- wurtzite GaN (space group P63mc), Be on Ga's site next to a vacancy of N, charge +1, spin 1/2, about C3v symmetry, nucleus: Ga with 3 N at 1.90 to 1.91 Å, with the most spin, mean of 3 alike: HSE06 (remark: this charge is never the stable one; the isotropic part lacks core polarization) principal value of A(⁶⁹Ga) closest to zero 122 MHz, ⁶⁹Ga A-tensor eigenvalue of intermediate magnitude 123 MHz, ⁶⁹Ga principal hyperfine coupling constant (largest in magnitude) 228 MHz
- β-Ga2O3 (space group C2/m), Ca on Ga's site next to Li on Ga's site, charge 0, spin 1/2, on the Ga site with 4 O at a mean 1.84 Å and the Ga site with 6 O at a mean 2.00 Å, about C1 symmetry, nucleus: Ga with 5 O at 1.87 to 2.04 Å, 3.95 Å from the atom with the most spin: HSE06 (remark: the isotropic part lacks core polarization) principal value of A(⁶⁹Ga) closest to zero -5.11 MHz, ⁶⁹Ga A-tensor eigenvalue of intermediate magnitude -6.51 MHz, ⁶⁹Ga principal hyperfine coupling constant (largest in magnitude) -6.57 MHz